Simulation summary

Sc₆As₂S (#12) by DFT (PBEsol) (remark: without LO-TO splitting) → highest optical phonon frequency at Γ 392 cm-1
HfSnS₃Se (#44) by PET-OMAD-S (machine-learned potential) (remark: without LO-TO splitting) → highest optical phonon frequency at Γ 319 cm-1
MnIr₂Ni₆ (#2) by DFT (PBEsol) (remark: not the ground state; without LO-TO splitting) → highest optical phonon frequency at Γ 272 cm-1
Ag₅Cu₂ (#12) by EAM (force field) (remark: without LO-TO splitting) → highest optical phonon frequency at Γ 216 cm-1
Ca₂Pt₂GaSn₃ (#8) by PET-MAD-S 1.6 (machine-learned potential) (remark: without LO-TO splitting) → highest optical phonon frequency at Γ 192 cm-1
Ta3Mo2Rh (P4/mmm) by MACE-MPA-0 (machine-learned potential) (remark: without LO-TO splitting) → highest optical phonon frequency at Γ 236 cm-1
Co₄NiAl₅ (#123) by MEAM (force field) (remark: without LO-TO splitting) → highest optical phonon frequency at Γ 412 cm-1
MgCdHgTe₃ (#8) by MACE-MPA-0 (machine-learned potential) (remark: without LO-TO splitting) → highest optical phonon frequency at Γ 224 cm-1
Hf₂TiMoSi₂ (#11) by PET-MAD-S 1.6 (machine-learned potential) (remark: without LO-TO splitting) → highest optical phonon frequency at Γ 384 cm-1
CaAuAl (#189) by DFT (PBEsol) (remark: without LO-TO splitting) → highest optical phonon frequency at Γ 284 cm-1
CoPd2 (Immm) by BEEF-vdW (remark: without LO-TO splitting) → highest optical phonon frequency at Γ 206 cm-1
BaPdZnAl (#160) by PET-OMAD-S (machine-learned potential) (remark: without LO-TO splitting) → highest optical phonon frequency at Γ 282 cm-1
Ta₂MoN₃ (#26) by DFT (PBEsol) (remark: without LO-TO splitting) → highest optical phonon frequency at Γ 706 cm-1
Pt₆AuCu₅ (#71) by EAM (force field) (remark: without LO-TO splitting) → highest optical phonon frequency at Γ 224 cm-1
NiPtO₃ (#148) by SevenNet-l3i5 (machine-learned potential) (remark: not the ground state; without LO-TO splitting) → highest optical phonon frequency at Γ 614 cm-1
Ca₂Pd₃Sb (#194) by PET-OMat-S (machine-learned potential) (remark: without LO-TO splitting) → highest optical phonon frequency at Γ 209 cm-1
Pb₂SnSTe₂ (#164) by DFT (PBEsol) (remark: without LO-TO splitting) → highest optical phonon frequency at Γ 179 cm-1
Na₅HCl₄ (#166) by DFT (PBEsol) (remark: without LO-TO splitting) → highest optical phonon frequency at Γ 704 cm-1
Ba2MgBi2 (Ibam) by DFT (PBEsol) (remark: without LO-TO splitting) → highest optical phonon frequency at Γ 244 cm-1
Sr₂Zn₃ (#64) by PET-MAD-S 1.6 (machine-learned potential) (remark: without LO-TO splitting) → highest optical phonon frequency at Γ 152 cm-1
La2PTe (R3m) by DFT (PBEsol) (remark: without LO-TO splitting) → highest optical phonon frequency at Γ 256 cm-1
LaYAgZn (P4mm) by DFT (PBEsol) (remark: without LO-TO splitting) → highest optical phonon frequency at Γ 139 cm-1
Ba2SrZn (P4mm) by MACE-MPA-0 (machine-learned potential) (remark: without LO-TO splitting) → highest optical phonon frequency at Γ 93 cm-1
ScMn₂Ga₄ (#139) by MACE-MPA-0 (machine-learned potential) (remark: without LO-TO splitting) → highest optical phonon frequency at Γ 277 cm-1